ωB97M-V/SMD//B3LYP-D4 run on Si-Si bond-breaking attack of OH⁻(aq) on the SiH(SiH3)F-SiH3 cluster model of silicon, plus 3 explicit H2O, etchant conc. 1 M, proceeding associatively on a path other than the lowest found (remark: this method missed its lab check) finished: free energy of activation ΔG_act (25 °C, max. rise from reactants or any prior minimum) = 30.0 kJ/mol
ωB97M-V/SMD//B3LYP-D4 run on the aqueous cleavage of the W-O bond of WO2(OH)-OWO2OH (a cluster model of WO3) by oxalic acid, 3 further explicit waters, etchant at 1 mol/L, an alternative to the lowest path found, a path on which the metal first binds the new group (remark: this method missed its lab check; rough, as a constrained structure stands in for a saddle; the metal has fewer neighbors than in many solids, so may react far more easily than its film; the metal may hold too few waters; ωB97M-V's barriers on metals are below measured ones; forms with a further bridge, which can be much lower, were left out) finished: free energy of activation ΔG_act (25 °C, max. rise from reactants or any prior minimum) = 43.6 kJ/mol
ωB97M-V/C-PCM//B3LYP-D4 run on reaction SiH(NH2)2-SiH3 + HF in water that cleaves the Si-Si bond (cluster model of Si-rich nitride), 3 additional explicit H₂O, etchant at 1 mol L⁻¹, associative reaction path (remark: this method missed its lab check; probably overstates the barrier, as another protonated group would leave first) finished: free energy of activation ΔG_act (25 °C, max. rise from reactants or any prior minimum) = 55.9 kJ/mol, log10 of the per-bond transition state theory rate in s⁻¹ at 25 °C in 1 M etchant = 3.0
ωB97M-V/SMD//B3LYP-D4 run on the aqueous cleavage of the Zn-Te bond of Zn(OH)(H2O)2-TeH (a cluster model of ZnTe) by acid hydrolysis with H3O⁺, 3 further explicit waters, etchant at 1 mol/L, hydrolysis (remark: this method missed its lab check; the metal has fewer neighbors than in many solids, so may react far more easily than its film; the metal may hold too few waters; ωB97M-V's barriers on metals are below measured ones) finished: free energy of activation ΔG_act (25 °C, max. rise from reactants or any prior minimum) = 40.4 kJ/mol, log10 of the per-bond transition state theory rate in s⁻¹ at 25 °C in 1 M etchant = 5.7
ωB97M-V/C-PCM//B3LYP-D4 run on reaction of OH⁻ with Si(OH)3-CH2F in water that breaks the Si-C bond (cluster model of an as-made or post-plasma low-k film), 3 additional explicit H₂O, etchant at 1 mol L⁻¹, associative reaction path (remark: this method missed its lab check) finished: free energy of activation ΔG_act (25 °C, max. rise from reactants or any prior minimum) = 94.1 kJ/mol, log10 of the per-bond transition state theory rate in s⁻¹ at 25 °C in 1 M etchant = -3.7
ωB97M-V/SMD//B3LYP-D4 run on HF attack on the Si-O bond of the SiF3-OAl(OH)3⁻ cluster, a model of Al silicate, in water, plus 3 explicit H2O, etchant conc. 1 M, proceeding associatively on a path other than the lowest found (remark: this method missed its lab check; the metal has fewer neighbors than in many solids, so may react far more easily than its film; the metal may hold too few waters; forms with a further bridge, which can be much lower, were left out) finished: free energy of activation ΔG_act (25 °C, max. rise from reactants or any prior minimum) = 35.0 kJ/mol
r²SCAN-D4/SMD//B3LYP-D4 run on the aqueous cleavage of the Si-N bond of Si(NH2)3-NH2 (a cluster model of silicon nitride) by OH⁻, no further explicit waters, etchant at 1 mol/L, associative path (remark: this method missed its lab check; with so few waters the barrier may be far off; ωB97M-V's Si-N barriers are far below those from measured etch rates) finished: free energy of activation ΔG_act (25 °C, max. rise from reactants or any prior minimum) = 72.3 kJ/mol, log10 of the per-bond transition state theory rate in s⁻¹ at 25 °C in 1 M etchant = 0.1
PBE0-D3(BJ)/SMD//B3LYP-D4 run on the aqueous cleavage of the Si-O bond of SiF3-OZr(OH)3 (a cluster model of a silicate of Zr) by F⁻, 3 further explicit waters, etchant at 1 mol/L, associative path (remark: this method missed its lab check; the metal has fewer neighbors than in many solids, so may react far more easily than its film; the metal may hold too few waters; forms with a further bridge, which can be much lower, were left out) finished: free energy of activation ΔG_act (25 °C, max. rise from reactants or any prior minimum) = 38.8 kJ/mol, log10 of the per-bond transition state theory rate in s⁻¹ at 25 °C in 1 M etchant = 6.0
LC-ωPBE-D3(BJ)/SMD//B3LYP-D4 run on the aqueous cleavage of the Si-C bond of SiF3-CH2F (a cluster model of a low-k film, as made or after a plasma) by F⁻, 3 further explicit waters, etchant at 1 mol/L, an alternative to the lowest path found, associative path (remark: this method missed its lab check; rough, as a constrained structure stands in for a saddle) finished: free energy of activation ΔG_act (25 °C, max. rise from reactants or any prior minimum) = 124.2 kJ/mol
LC-ωPBE-D3(BJ)/SMD//B3LYP-D4 run on breaking of the Si-O bond in a cluster model of SiO2, Si(OH)2F-OSi(OH)3, on reaction with HF2⁻ in the aqueous phase, 6 additional explicit H₂O, etchant at 1 mol L⁻¹, associative reaction path (remark: this method missed its lab check) finished: free energy of activation ΔG_act (25 °C, max. rise from reactants or any prior minimum) = 43.7 kJ/mol, log10 of the per-bond transition state theory rate in s⁻¹ at 25 °C in 1 M etchant = 5.1
ωB97M-V/SMD//B3LYP-D4 run on OH⁻-mediated Ge–O cleavage of Ge(OH)3-OSiH3, a cluster model of oxidized SiGe, in aqueous solution, 4 additional explicit H₂O, etchant at 1 mol L⁻¹, associative reaction path (remark: this method missed its lab check) finished: free energy of activation ΔG_act (25 °C, max. rise from reactants or any prior minimum) = 28.7 kJ/mol, log10 of the per-bond transition state theory rate in s⁻¹ at 25 °C in 1 M etchant = 7.8
LC-ωPBE-D3(BJ)/SMD//B3LYP-D4 run on breaking of the Si-O bond in a cluster model of SiO2, Si(OSiH3)(OH)2-OSiH3, on reaction with HF2⁻ in the aqueous phase, plus 4 explicit H2O, etchant conc. 1 M, proceeding associatively on a path other than the lowest found (remark: this method missed its lab check) finished: free energy of activation ΔG_act (25 °C, max. rise from reactants or any prior minimum) = 61.1 kJ/mol